NiCuAl2 (Fm-3m), (110) surface, 4.1 Å film / vdW-DF2 (remark: doubtful: it includes the strain energy of another functional's geometry) / surface energy 0.78 J/m2